Computed values

r²SCAN predicts that samarium molybdenum carbide (Sm<sub>2</sub>Mo<sub>2</sub>C<sub>3</sub>) [C2/m] has a bandwidth of hyperbolic dispersion of 0.00 eV, a chroma of 2, a CIE 1976 lightness (L*) of 70.7, an a* of -1, a b* component in CIE L*a*b* color space of 1 and a lowest plasma energy ħω_p over all polarisations of 2.26 eV.
r²SCAN gives lithium nickel titanium oxide (Li<sub>3</sub>Ni<sub>4</sub>TiO<sub>8</sub>) [C2/m] a bandwidth of hyperbolic dispersion of 0.09 eV, a chroma of 10, a CIE 1976 lightness (L*) of 52, an a* of -2, a b* component in CIE L*a*b* color space of -9 and a lowest plasma energy ħω_p over all polarisations of 0.76 eV.
r²SCAN gives TmAg2In [No. 225] a bandwidth of hyperbolic dispersion of 0.00 eV, a chroma of 8, a CIE 1976 lightness (L*) of 82, an a* of -2, a b* component in CIE L*a*b* color space of 7 and a lowest plasma energy ħω_p over all polarisations of 5.09 eV.
r²SCAN gives actinium hafnium nitride (AcHf<sub>2</sub>N<sub>3</sub>) [Immm] a bandwidth of hyperbolic dispersion of 0.00 eV, a chroma of 10, a CIE 1976 lightness (L*) of 66, an a* of -3, a b* component in CIE L*a*b* color space of 10 and a lowest plasma energy ħω_p over all polarisations of 2.54 eV.
r²SCAN predicts that the Sr-Al compound Sr<sub>5</sub>Al<sub>6</sub> [P-6m2] has a bandwidth of hyperbolic dispersion of 0.00 eV, a chroma of 3, a CIE 1976 lightness (L*) of 77.3, an a* of -1, a b* component in CIE L*a*b* color space of 3 and a lowest plasma energy ħω_p over all polarisations of 2.39 eV.
r²SCAN gives lead platinum telluride (PbPt<sub>2</sub>Te<sub>3</sub>) [P-3m1] a bandwidth of hyperbolic dispersion of 0.00 eV, a chroma of 3, a CIE 1976 lightness (L*) of 81, an a* of -1, a b* component in CIE L*a*b* color space of 3 and a lowest plasma energy ħω_p over all polarisations of 2.79 eV.
r²SCAN predicts that the Ba-Pd compound BaPd [Cmcm] has a bandwidth of hyperbolic dispersion of 0.00 eV, a chroma of 4, a CIE 1976 lightness (L*) of 71, an a* of 0.00, a b* component in CIE L*a*b* color space of 4 and a lowest plasma energy ħω_p over all polarisations of 1.42 eV.
r²SCAN gives the Ca-Cu-Ga compound CaCu<sub>3</sub>Ga<sub>2</sub> [Cmmm] a bandwidth of hyperbolic dispersion of 0.00 eV, a chroma of 8, a CIE 1976 lightness (L*) of 81.1, an a* of 2, a b* component in CIE L*a*b* color space of 8 and a lowest plasma energy ħω_p over all polarisations of 5.53 eV.
r²SCAN gives samarium nickel silicide (SmNiSi<sub>3</sub>) [Cmmm] a bandwidth of hyperbolic dispersion of 0.00 eV, a chroma of 1, a CIE 1976 lightness (L*) of 76.6, an a* of 0.00, a b* component in CIE L*a*b* color space of 1 and a lowest plasma energy ħω_p over all polarisations of 2.56 eV.
r²SCAN predicts that Pd3Te2 [Cmcm] has a bandwidth of hyperbolic dispersion of 0.00 eV, a chroma of 14, a CIE 1976 lightness (L*) of 80, an a* of 2, a b* component in CIE L*a*b* color space of 14 and a lowest plasma energy ħω_p over all polarisations of 3.50 eV.
r2SCAN+rVV10 gives Ge<sub>4</sub>SbTe<sub>5</sub> [Immm] a bandwidth of hyperbolic dispersion of 0.00 eV, a chroma of 2, a CIE 1976 lightness (L*) of 91.8, an a* of 1, a b* component in CIE L*a*b* color space of -1 and a lowest plasma energy ħω_p over all polarisations of 4.27 eV.
r2SCAN+rVV10 gives lithium lanthanum selenide (LiLa<sub>3</sub>Se<sub>4</sub>) [Pm-3m] a bandwidth of hyperbolic dispersion of 0.00 eV, a chroma of 8, a CIE 1976 lightness (L*) of 42, an a* of -8, a b* component in CIE L*a*b* color space of 1 and a lowest plasma energy ħω_p over all polarisations of 4.06 eV.
r²SCAN gives the Sc-Zr-In compound ScZr<sub>2</sub>In [P4/mmm] a bandwidth of hyperbolic dispersion of 0.00 eV, a chroma of 8, a CIE 1976 lightness (L*) of 80.1, an a* of 5, a b* component in CIE L*a*b* color space of 6 and a lowest plasma energy ħω_p over all polarisations of 2.71 eV.
r²SCAN predicts that ScRh6P4 [P-6] has a bandwidth of hyperbolic dispersion of 0.00 eV, a chroma of 4, a CIE 1976 lightness (L*) of 76, an a* of -3, a b* component in CIE L*a*b* color space of 1 and a lowest plasma energy ħω_p over all polarisations of 1.46 eV.
r²SCAN gives γ-Nb4N3 [I4/mmm] a bandwidth of hyperbolic dispersion of 0.00 eV, a chroma of 4, a CIE 1976 lightness (L*) of 83, an a* of -1, a b* component in CIE L*a*b* color space of 3 and a lowest plasma energy ħω_p over all polarisations of 4.38 eV.
r²SCAN gives thallium tin telluride (TlSn<sub>3</sub>Te<sub>4</sub>) [Cmmm] a bandwidth of hyperbolic dispersion of 0.00 eV, a chroma of 3, a CIE 1976 lightness (L*) of 84.6, an a* of 3, a b* component in CIE L*a*b* color space of 0.0 and a lowest plasma energy ħω_p over all polarisations of 3.49 eV.